DFT results

crystal & symmetry & experiment & theory & result \\
\hline
Nb$_{2}$FeNiSn$_{2}$ & #122 & - & r2SCAN & high-frequency dielectric constant 24.2; ε$_{ionic}$ 14.0; refraction index 4.92; birefringence Δn 0.046; optical reflectivity at photon energies below E$_{g}$ 0.439; α$_{el}$ 22.3 Å³ per formula unit \\
Zr$_{3}$N$_{4}$ & #227 & Zr3N4 (phase not stated): refractive index 3.2 & r2SCAN & high-frequency dielectric constant 8.93; ε$_{ionic}$ 79.3; refraction index 2.99; birefringence Δn 0.000; optical reflectivity at photon energies below E$_{g}$ 0.249; α$_{el}$ 16.5 Å³ per formula unit \\
LuWO$_{4}$ & #13 & - & HSE06 & high-frequency dielectric constant 4.60; refraction index 2.15; birefringence Δn 0.089; optical reflectivity at photon energies below E$_{g}$ 0.133; α$_{el}$ 9.21 Å³ per formula unit \\
Ca2GaGeN & P21/m & - & r2SCAN & high-frequency dielectric constant 11.4; ε$_{ionic}$ 10.5; refraction index 3.38; birefringence Δn 0.905; optical reflectivity at photon energies below E$_{g}$ 0.295; α$_{el}$ 18.7 Å³ per formula unit \\
Cs$_{2}$CuNbSe$_{4}$ & #70 & - & r2SCAN and r2SCAN+rVV10 & high-frequency dielectric constant 4.59; ε$_{ionic}$ 2.18; refraction index 2.14; birefringence Δn 0.383; optical reflectivity at photon energies below E$_{g}$ 0.132; α$_{el}$ 34.3 Å³ per formula unit \\
Ba$_{2}$SiO$_{4}$ & #62 & refractive index 1.83 (at 589 nm, greatest principal value) & HSE06 & high-frequency dielectric constant 2.82; refraction index 1.68; birefringence Δn 0.007; optical reflectivity at photon energies below E$_{g}$ 0.064; α$_{el}$ 11.8 Å³ per formula unit \\
Sr$_{2}$Mn$_{2}$SnO$_{8}$ & #12 & - & r2SCAN+U and HSE06 & high-frequency dielectric constant 4.23; ε$_{ionic}$ 7.94; refraction index 2.06; birefringence Δn 0.384; optical reflectivity at photon energies below E$_{g}$ 0.120; α$_{el}$ 21.5 Å³ per formula unit \\
Ba$_{2}$Ag$_{2}$TeSeF$_{2}$ & #99 & - & r2SCAN & high-frequency dielectric constant 5.37; ε$_{ionic}$ 8.48; refraction index 2.32; birefringence Δn 0.290; optical reflectivity at photon energies below E$_{g}$ 0.158; α$_{el}$ 27.0 Å³ per formula unit \\
SbS$_{2}$ & #12 & - & r2SCAN and r2SCAN+rVV10 & high-frequency dielectric constant 10.7; refraction index 3.27; birefringence Δn 0.936; optical reflectivity at photon energies below E$_{g}$ 0.282; α$_{el}$ 13.1 Å³ per formula unit; highest infrared-active longitudinal optical mode frequency 344 1/cm \\
CuPt-type InGaAs$_{2}$ & - & - & HSE06 & high-frequency dielectric constant 11.7; refraction index 3.42; birefringence Δn 0.026; optical reflectivity at photon energies below E$_{g}$ 0.299; α$_{el}$ 18.9 Å³ per formula unit \\
SnGeVO$_{6}$ & #102 & - & HSE06 & high-frequency dielectric constant 4.92; refraction index 2.22; birefringence Δn 0.111; optical reflectivity at photon energies below E$_{g}$ 0.143; α$_{el}$ 12.6 Å³ per formula unit \\
MgNiCoF$_{6}$ & #163 & - & HSE06 & high-frequency dielectric constant 2.29; refraction index 1.51; birefringence Δn 0.024; optical reflectivity at photon energies below E$_{g}$ 0.042; α$_{el}$ 7.10 Å³ per formula unit \\